Simulation summary

| Crystal | Symmetry | Case | observed | Method | Remark | Result |
|---|---|---|---|---|---|---|
| rhombohedral cadmium zinc tin oxide CdZn₃SnO₆ | R3m, rhombohedral | - | - | SevenNet-0 (machine-learned potential) | - | bulk modulus 129 GPa |
| monoclinic potassium iridium sulfide K₄IrS₄ | C2/m, monoclinic | - | - | TASK | not the ground state | largest spin moment on one atom 1.578 μB |
| AsS2 | C2/m | +2% uniaxial strain along [010] | - | GLLB-SC | - | theoretical smallest direct gap 2.384 eV |
| ilmenite-type LiNbO3 | R-3 | +1.8% shear strain between [1-100] and [0001] | unstrained LiNbO3 (R3c): smallest direct gap 3.8 eV (single crystal, optical absorption) | HSE06 hybrid DFT | - | theoretical smallest direct gap 5.606 eV; energy relative to the unstrained cell 0.201 meV/atom; shear stress 0.316 GPa |
| cubic Mn₂RuIn intermetallic | F4̄3m, cubic | - | - | DFT (PBEsol) | - | magnetic moment 0.26 μB/atom |
| tetragonal Sn₂SeTe | P4/mmm, tetragonal | on the lattice of Ge2SeTe | - | MVS | - | density of states within about 0.2 eV of the Fermi level 0.143 states/eV per atom |
| triclinic calcium dicarbide | P1̄, triclinic | started as P-1 (form 1) | CaC2 (C11, I4/mmm): formation enthalpy -59.8 kJ/mol (298 K) | r2SCAN meta-GGA | doubtful: it includes the strain energy of another functional's geometry | formation energy -0.21 eV/atom |
| tetragonal calcium tin oxide Ca₄Sn₃O₁₀ | I4/mmm, tetragonal | - | - | N12 | - | formation energy -2.18 eV/atom |
| triclinic C₄H₂₀Cl₆Ir₂O₆ | P1̄, triclinic | +3% uniaxial strain along [100], other dimensions held | - | HSE06+D3 | - | theoretical smallest direct gap 3.790 eV; energy relative to the unstrained cell 0.479 meV/atom; uniaxial stress, positive in tension 0.708 GPa |
| rhombohedral lanthanum uranium oxide La₆UO₁₂ | R3̄, rhombohedral | +0.5% biaxial strain in the (0001) plane | - | DFT (PBEsol) | - | static dielectric constant 18.1 |
| ZrIrAl | P-62m | - | - | HSE06 hybrid DFT | - | formation energy -1.07 eV/atom |
| tetragonal PtIn₂ intermetallic | I4/mcm, tetragonal | - | - | r2SCAN meta-GGA | - | density of states within about 0.4 eV of the Fermi level 0.381 states/eV per atom |
| monoclinic potassium thallium oxide KTlO | C2/m, monoclinic | - | - | r2SCAN meta-GGA | - | electron effective mass 0.41 m_e |
| rhombohedral In₄GaAs₄P | R3m, rhombohedral | - | - | GFN1-xTB (tight binding) | - | volume 26.6 Å³/atom |
| rhombohedral Al₄Te₂SeS | R3m, rhombohedral | - | - | DFT-LDA | - | hole mass (harmonic mean over directions) 0.328 m_e |
| PbTa2O6 | P4/mmm | - | - | MACE-MPA-0 (machine-learned potential) | without LO-TO splitting | highest zone-center phonon 857 cm-1 |
| cubic ruthenium hydride RuH₃ | Pm3̄m, cubic | on the lattice of FeH3 | - | DFT (PBEsol) | - | density of states within about 0.2 eV of the Fermi level 0.235 states/eV per atom; mean Fermi velocity 7.959 10⁵ m/s; shear modulus (Hill average) 196.0 GPa; Young's modulus (Hill average) 528.8 GPa; elastic constant C11 1117 GPa; elastic constant C12 315.8 GPa |
| monoclinic Ba₅BiAsO₂ | Cm, monoclinic | - | - | DFT (PBEsol) | doubtful | hole mass (harmonic mean over directions) 1.024 m_e |
| tetragonal Ta₄Co intermetallic | I4/m, tetragonal | - | - | r2SCAN meta-GGA | - | density 15.46 g/cm³; mean distance to the nearest neighbour 2.710 Å; lattice constant a 7.368 Å; lattice constant c 3.096 Å; mean distance from the Co site to its 8 nearest neighbours 2.710 Å |
| cubic cesium sodium zinc fluoride Cs₂NaZnF₆ | Fm3̄m, cubic | -1% biaxial strain in the (111) plane | - | DFT (PBEsol) | doubtful: the average over energy may be far from the value at the Fermi level itself, and can even change the other way | density of states within about 0.2 eV of the Fermi level 0.949 states/eV per atom |
| rhombohedral Lu₂AsSb | R3̄m, rhombohedral | on the lattice of Y2AsSb | - | HSE06 hybrid DFT | - | theoretical band gap 0.00 eV |
| MoRu2Al6 | Fmmm | -0.5% biaxial strain in the (001) plane | - | r2SCAN meta-GGA | - | volume 14.1 Å³/atom |
| orthorhombic iridium cobalt silicide IrCo₃Si₈ | Cmmm, orthorhombic | - | - | SevenNet-0 (machine-learned potential) | - | shear modulus (Hill average) 14.91 GPa; Young's modulus (Hill average) 43.41 GPa; Poisson's ratio (Hill average) 0.455; longitudinal speed of sound in a polycrystal 5.498 km/s; transverse speed of sound in a polycrystal 1.573 km/s; elastic Debye temperature 223.6 K |
| TaIr2 | P6422 | - | - | PET-MAD-S 1.6 (machine-learned potential) | without LO-TO splitting | highest zone-center phonon 189 cm-1 |